Relaxed structures from a DFT study of H on As's site in Al4Sb3As (P-43m)

They can include metastable forms and reference structures, such as a clean host or a free molecule. Learned potentials proposed many of the starting structures, and made any amorphous part.

A periodic cell (Al24As5HSb18, charge +1, net moment 1 μB), relaxed in DD-RSH-CAM:
48
Lattice="-6.0351 -6.0351 6.0351 -6.0351 6.0351 6.0351 -6.0351 0 -12.0703" pbc="T T T"
Al -7.512 1.397 -7.473
Sb -8.993 -2.978 -6.129
Sb -9.036 3.007 -6.057
As -6.031 -0.002 -6.045
Al -7.476 -1.428 -4.59
Al -10.617 1.476 -4.591
Al -4.61 1.457 -4.6
Al -10.22 -4.218 -4.214
Sb -3.091 -0.092 -3.066
Sb -12.09 3.064 -3.072
Sb -12.138 -2.994 -2.977
Sb -6.06 -3.027 -3.025
Sb -15.05 -0.02 -3.042
Sb -9.074 -0.005 -3.031
Sb -6.04 3.008 -3.009
Al -16.61 -1.445 -1.466
Al -13.472 1.429 -1.502
Al -7.509 1.44 -1.458
Al -4.644 -1.477 -1.422
Al -10.619 -1.436 -1.428
Al -10.657 4.561 -1.44
H -17.489 -0.452 -0.533
Sb -9.058 -3.029 0
As -12.06 0.016 0.005
As -6.067 0 0
Sb -9.068 3.008 -0.007
Al -13.484 -1.478 1.408
Al -7.501 -1.456 1.449
Al -1.531 -1.412 1.43
Al -7.475 4.553 1.429
Al -10.616 1.449 1.463
Al -4.649 1.424 1.485
Sb -5.996 -3.026 3.008
Sb -9.055 -0.009 3.028
Sb -3.072 -0.017 3.035
Sb -6.043 3.032 3.038
Sb -15.026 -0.088 3.065
Al -7.837 -4.329 4.314
Al -10.645 -1.439 4.585
Al -4.64 -1.419 4.617
Al -13.502 1.446 4.613
Al -7.506 1.467 4.584
As -6.046 0.042 6.037
Sb -9.084 3.015 6.035
Sb -9.124 -2.987 6.12
As -12.079 -0.009 6.052
Al -7.456 -1.414 7.45
Al -10.603 1.409 7.48

A periodic cell (Al24As5HSb18), relaxed in DD-RSH-CAM:
48
Lattice="-6.0351 -6.0351 6.0351 -6.0351 6.0351 6.0351 -6.0351 0 -12.0703" pbc="T T T"
Al -7.4 1.456 -7.603
Al -10.653 -1.524 -7.446
Sb -8.956 -3.047 -6.102
As -6.003 -0.008 -6.1
Sb -8.934 3.032 -6.119
As -12.054 0.001 -6.033
Al -10.441 -4.998 -5.034
Al -10.557 1.503 -4.675
Al -13.421 -1.518 -4.57
Al -7.455 -1.446 -4.633
Al -4.584 1.442 -4.621
Sb -11.881 -3.278 -3.303
Sb -12.036 3.218 -3.261
Sb -9.04 0.009 -3.07
Sb -3.098 -0.068 -3.028
Sb -14.97 -0.033 -3.012
Al -10.593 -1.568 -1.601
Al -13.393 1.553 -1.612
Al -10.56 4.612 -1.529
Al -4.671 -1.467 -1.422
Al -7.476 1.42 -1.432
Al -16.494 -1.038 -1.055
As -12.009 -0.023 -0.14
Sb -9.031 -3.035 -0.022
H -1.377 -0.014 0.03
Sb -9.033 3.028 -0.013
As -6.056 0.008 0.11
Al -1.698 -1.302 1.314
Al -13.409 -1.48 1.407
Al -10.591 1.407 1.388
Al -7.484 -1.538 1.539
Al -7.46 4.557 1.51
Al -4.697 1.574 1.621
Sb -12.019 -3.042 3.032
Sb -14.984 -0.016 2.951
Sb -9.019 0.021 3.039
Sb -12.067 2.992 2.973
Sb -3.123 0.022 3.07
Sb -6.114 -3.214 3.208
Sb -5.962 3.275 3.301
Al -10.611 -1.433 4.603
Al -13.488 1.436 4.571
Al -7.456 1.504 4.615
Al -7.745 -4.745 4.771
Sb -9.162 2.969 6.046
Sb -9.129 -2.988 6.146
As -12.076 -0.016 6.07
Al -10.634 1.377 7.585

A periodic cell (Al24As5HSb18, charge -1, net moment 1 μB), relaxed in DD-RSH-CAM:
48
Lattice="-6.0351 -6.0351 6.0351 -6.0351 6.0351 6.0351 -6.0351 0 -12.0703" pbc="T T T"
Sb -9.035 -0.048 -9.026
Al -7.441 1.427 -7.518
Al -10.591 -1.513 -7.447
Sb -9.25 -3.266 -5.958
As -6.062 -0.093 -6.036
As -12.066 -0.038 -6.03
Sb -8.983 2.954 -6.007
Al -11.124 -5.381 -5.13
Al -7.576 -1.596 -4.624
Al -13.482 -1.511 -4.553
Al -10.604 1.407 -4.58
Al -4.609 1.38 -4.588
Al -13.266 4.719 -4.5
Sb -11.992 -3.292 -3.252
Sb -9.049 -0.07 -3.018
Sb -15.059 -0.036 -3.009
Sb -2.988 0.004 -2.978
Sb -12.019 2.963 -2.953
Sb -6.019 2.991 -3.012
Al -10.677 -1.599 -1.573
Al -7.482 1.427 -1.452
Al -4.547 -1.477 -1.408
Al -13.549 1.439 -1.421
Al -10.539 4.567 -1.441
Al -16.553 -1.274 -1.157
Sb -9.095 -3.056 -0.024
As -12.073 -0.087 -0.046
As -6.012 0.024 0.012
Sb -9.005 2.999 0.053
Al -7.513 -1.428 1.39
Al -10.628 1.394 1.421
Al -13.523 -1.468 1.495
Al -4.583 1.477 1.541
Al -7.42 4.578 1.514
Sb -6.019 -2.945 2.931
Sb -15.197 0.026 2.898
Sb -9.034 0.012 3.035
Sb -12.06 2.987 3.02
Sb -5.938 3.135 3.191
Al -7.576 -4.337 4.523
Al -13.594 1.414 4.52
Al -10.672 -1.403 4.589
Al -7.454 1.481 4.62
H -6.52 -4.955 5.623
As -12.097 0.04 6.039
Sb -9.152 -2.932 6.073
Sb -8.918 3.11 6.129
Al -10.567 1.464 7.483

A periodic cell (Al24As5HSb18, charge -2), relaxed in DD-RSH-CAM:
48
Lattice="-6.0351 -6.0351 6.0351 -6.0351 6.0351 6.0351 -6.0351 0 -12.0703" pbc="T T T"
Al -7.236 -1.223 -10.477
Sb -9.084 -0.036 -8.971
Al -7.429 1.451 -7.528
Al -10.579 -1.517 -7.403
As -6.054 -0.081 -6.051
As -12.056 -0.024 -6.02
Sb -8.97 2.958 -6.023
Sb -9.267 -3.278 -5.904
Al -11.262 -5.621 -5.217
Al -7.582 -1.585 -4.658
Al -10.606 1.442 -4.571
Al -4.613 1.39 -4.605
Al -13.436 -1.512 -4.539
Sb -11.943 -3.292 -3.251
Sb -15.012 -0.023 -3.056
Sb -9.054 -0.069 -3.02
Sb -3.007 -0.004 -3.003
Sb -6.012 2.992 -3.005
Sb -12.054 2.964 -2.937
Al -10.706 -1.581 -1.564
Al -7.483 1.418 -1.453
Al -4.545 -1.486 -1.404
Al -13.563 1.461 -1.397
Al -10.542 4.554 -1.449
Al -16.488 -1.212 -1.186
Sb -9.091 -3.039 -0.03
As -12.088 -0.074 -0.021
As -6.006 0.026 0.013
Sb -9.005 2.989 0.056
Al -7.503 -1.426 1.401
Al -10.634 1.394 1.438
Al -13.537 -1.469 1.509
Al -7.413 4.57 1.511
Al -4.584 1.482 1.553
Sb -6.007 -2.942 2.945
Sb -15.235 0.03 2.876
Sb -12.077 2.997 3.02
Sb -9.021 0.025 3.053
Sb -5.913 3.158 3.195
Al -7.583 -4.363 4.491
Al -13.614 1.401 4.502
Al -10.65 -1.416 4.605
Al -7.441 1.513 4.638
H -6.524 -5.079 5.517
As -12.095 0.042 6.032
Sb -9.116 -2.947 6.085
Sb -8.905 3.145 6.158
Al -10.555 1.476 7.471

A periodic cell (Al24As5HSb18, charge -4), relaxed in DD-RSH-CAM:
48
Lattice="-6.0351 -6.0351 6.0351 -6.0351 6.0351 6.0351 -6.0351 0 -12.0703" pbc="T T T"
Al -7.224 -0.965 -10.858
Al -7.556 1.502 -7.519
As -6.088 -0.028 -6.071
Sb -9.162 3.123 -6.12
Sb -9.17 -3.193 -5.935
Al -11.052 -5.193 -4.976
Al -7.538 -1.538 -4.657
Al -4.578 1.371 -4.6
Al -10.646 1.494 -4.613
Sb -11.976 -3.174 -3.115
Sb -9.078 -0.032 -3.054
Sb -12.158 3.1 -3.114
Sb -15.066 -0.075 -3.033
Sb -2.961 0.04 -2.994
Sb -6.02 2.989 -3.033
Al -10.678 -1.519 -1.496
Al -4.519 -1.475 -1.475
Al -7.475 1.391 -1.462
Al -13.555 1.494 -1.5
Al -10.622 4.553 -1.501
Sb -9.05 -3.03 -0.006
As -12.098 -0.022 -0.023
As -6 -0.022 0.013
Sb -9.049 2.979 -0.008
Al -10.622 1.393 1.45
Al -13.581 -1.473 1.464
Al -7.419 -1.521 1.485
Al -4.545 1.497 1.49
Al -7.478 4.552 1.488
Sb -3.04 -0.073 3.027
Sb -15.139 0.042 2.98
Sb -9.02 -0.031 3.041
Sb -12.08 2.989 3.02
Sb -6.125 -3.179 3.103
Sb -5.946 3.101 3.105
Al -4.586 -1.564 4.582
Al -10.562 -1.535 4.644
Al -13.521 1.372 4.589
Al -7.454 1.493 4.604
Al -7.056 -5.195 4.97
Sb -8.93 -3.188 5.924
H -6.042 -4.297 6.035
As -6.034 -0.049 6.031
As -12.015 -0.027 6.06
Sb -8.941 3.12 6.111
Al -7.481 -1.56 7.481
Al -10.544 1.498 7.51
Al -10.883 -0.965 10.852

A periodic cell (Al24As5HSb18, charge -3, net moment 1 μB), relaxed in DD-RSH-CAM:
48
Lattice="-6.0351 -6.0351 6.0351 -6.0351 6.0351 6.0351 -6.0351 0 -12.0703" pbc="T T T"
Al -7.502 1.459 -7.549
As -6.051 -0.038 -6.067
Sb -9.083 3.058 -6.119
H -12.078 -4.269 -6.025
Sb -9.105 -3.14 -6.003
Al -10.886 -5.084 -5.091
Al -13.499 -1.551 -4.576
Al -7.52 -1.514 -4.638
Al -4.562 1.374 -4.573
Al -10.63 1.483 -4.626
Sb -11.952 -3.201 -3.155
Sb -12.143 3.146 -3.189
Sb -15.054 -0.071 -3.022
Sb -9.076 -0.027 -3.044
Sb -6.017 2.983 -3.022
Sb -2.964 0.019 -2.943
Al -13.514 1.515 -1.553
Al -10.665 -1.54 -1.51
Al -4.563 -1.484 -1.454
Al -10.616 4.556 -1.523
Al -7.477 1.393 -1.441
Al -16.768 -1.028 -1.13
As -12.087 -0.02 -0.057
Sb -9.051 -3.046 -0.004
Sb -9.052 2.993 -0.007
As -6.015 -0.019 0.05
Al -1.342 -1.037 1.12
Al -13.54 -1.487 1.443
Al -10.623 1.393 1.431
Al -7.434 -1.543 1.503
Al -4.585 1.519 1.542
Al -7.488 4.555 1.51
Sb -15.136 0.02 2.929
Sb -3.047 -0.071 3.012
Sb -9.025 -0.028 3.031
Sb -12.085 2.983 3.011
Sb -6.143 -3.206 3.145
Sb -5.963 3.146 3.177
Al -4.601 -1.552 4.567
Al -10.58 -1.514 4.628
Al -13.54 1.376 4.564
Al -7.47 1.481 4.615
Al -7.206 -5.09 5.081
Sb -8.99 -3.139 5.99
As -6.033 -0.049 6.031
As -12.054 -0.039 6.055
Sb -9.023 3.053 6.105
Al -10.598 1.454 7.536

A periodic cell (Al24As5HSb18, charge +2), relaxed in HSE06:
48
Lattice="-6.0351 -6.0351 6.0351 -6.0351 6.0351 6.0351 -6.0351 0 -12.0703" pbc="T T T"
Al -7.472 1.429 -7.452
Al -10.623 4.57 -7.467
Al -10.669 -1.415 -7.432
H -11.572 5.494 -6.525
Sb -8.971 -2.962 -6.113
Sb -9.035 3.013 -6.05
As -6.029 0.016 -6.024
Al -13.511 -1.406 -4.586
Al -7.453 -1.423 -4.569
Al -10.576 1.432 -4.615
Al -4.597 1.468 -4.598
Al -10.169 -4.162 -4.165
Al -13.938 4.131 -4.164
Sb -3.062 -0.077 -3.076
Sb -12.124 -2.969 -2.966
Sb -6.036 -3.02 -3.011
Sb -15.087 -0.023 -2.996
Sb -9.059 -0.01 -3.02
Sb -11.976 2.962 -2.965
Al -7.512 1.47 -1.48
Al -10.612 -1.421 -1.411
Al -4.648 -1.423 -1.435
Al -13.481 1.38 -1.441
Al -10.627 4.611 -1.393
Sb -9.05 -3.023 -0.003
As -12.046 0.006 0.044
As -6.076 0.025 -0.025
Sb -9.061 3.014 -0.002
Al -13.482 -1.48 1.424
Al -7.502 -1.421 1.416
Al -4.643 1.429 1.425
Al -7.458 4.547 1.427
Al -10.601 1.461 1.477
Sb -5.961 -2.962 2.948
Sb -12.066 -3.017 3.022
Sb -9.048 -0.01 3.028
Sb -6.015 3.015 3.014
Sb -15.018 -0.075 3.07
Sb -3.076 0.048 3.056
Al -7.905 -4.162 4.15
Al -10.65 -1.424 4.583
Al -7.459 1.437 4.552
Al -13.495 1.456 4.616
As -12.086 -0.009 6.047
Sb -9.114 2.961 5.958
Sb -9.102 -2.967 6.104
As -6.051 0.028 6.052
Al -10.617 1.377 7.478

A periodic cell (Al24As5HSb18, charge +2), relaxed in DD-RSH-CAM:
48
Lattice="-6.0351 -6.0351 6.0351 -6.0351 6.0351 6.0351 -6.0351 0 -12.0703" pbc="T T T"
Al -7.473 1.429 -7.451
Al -10.633 4.581 -7.457
Al -10.67 -1.414 -7.432
H -11.58 5.5 -6.517
Sb -8.971 -2.964 -6.117
Sb -9.038 3.016 -6.052
As -6.031 0.017 -6.023
Al -13.512 -1.405 -4.585
Al -7.454 -1.425 -4.571
Al -10.576 1.431 -4.616
Al -4.596 1.466 -4.597
Al -10.175 -4.169 -4.173
Al -13.93 4.138 -4.172
Sb -3.061 -0.08 -3.075
Sb -12.125 -2.971 -2.969
Sb -6.036 -3.02 -3.011
Sb -15.09 -0.024 -2.993
Sb -9.06 -0.012 -3.02
Sb -11.973 2.963 -2.968
Al -7.512 1.469 -1.479
Al -10.614 -1.423 -1.411
Al -4.649 -1.422 -1.433
Al -13.48 1.379 -1.444
Al -10.628 4.613 -1.392
Sb -9.05 -3.024 -0.003
As -12.046 0.006 0.043
As -6.077 0.026 -0.024
Sb -9.061 3.015 -0.001
Al -13.481 -1.481 1.422
Al -7.501 -1.423 1.417
Al -4.643 1.43 1.426
Al -7.456 4.547 1.427
Al -10.601 1.46 1.476
Sb -5.958 -2.964 2.948
Sb -12.065 -3.018 3.023
Sb -9.048 -0.011 3.028
Sb -6.013 3.018 3.018
Sb -15.019 -0.078 3.068
Sb -3.075 0.049 3.056
Al -7.897 -4.169 4.157
Al -10.649 -1.425 4.584
Al -7.458 1.436 4.551
Al -13.495 1.454 4.614
As -12.086 -0.009 6.046
Sb -9.112 2.962 5.956
Sb -9.101 -2.969 6.105
As -6.052 0.028 6.052
Al -10.615 1.377 7.477

A periodic cell (Al24As5HSb18, charge -1, atomic moments summing to 0.3 μB), relaxed in r2SCAN+rVV10:
48
Lattice="-6.0351 -6.0351 6.0351 -6.0351 6.0351 6.0351 -6.0351 0 -12.0703" pbc="T T T"
H -6.497 -0.383 -10.959
Al -7.559 -1.511 -10.361
Sb -9.134 0.039 -8.963
Al -7.432 1.482 -7.525
Al -10.623 -1.471 -7.442
Sb -9.016 3.038 -6.067
Sb -9.173 -3.16 -6.007
As -6.031 -0.014 -6.047
Al -11.127 -5.152 -5.362
Al -7.544 -1.516 -4.655
Al -13.493 -1.481 -4.577
Al -4.558 1.422 -4.578
Al -10.604 1.457 -4.634
Sb -11.994 -3.249 -3.278
Sb -9.048 -0.018 -3.047
Sb -2.913 0.073 -2.939
Sb -12.01 2.953 -2.943
Al -10.661 -1.57 -1.599
Al -4.558 -1.412 -1.465
Al -7.476 1.457 -1.463
Al -10.565 4.638 -1.487
Al -13.525 1.437 -1.428
Al -16.572 -1.164 -1.268
Sb -9.07 -3.036 -0.054
As -12.069 -0.083 -0.06
As -6.012 0.048 0.003
Sb -9.03 3.047 -0.002
Al -7.496 -1.428 1.392
Al -10.632 1.424 1.385
Al -13.533 -1.445 1.473
Al -4.585 1.535 1.493
Al -7.459 4.615 1.475
Sb -15.264 0.077 2.788
Sb -12.057 -3.015 2.998
Sb -6.02 -2.972 2.959
Sb -9.033 0.033 3
Sb -12.062 3.026 2.981
Sb -5.957 3.184 3.135
Al -13.614 1.427 4.444
Al -10.619 -1.425 4.565
Al -7.442 1.502 4.575
Al -7.263 -4.527 4.716
Sb -9.046 -2.994 6.013
As -12.113 0.024 5.975
As -6.057 -0.006 6.032
Sb -9.014 3.068 6.048
Al -10.628 1.455 7.431
Sb -9.016 0.018 8.989
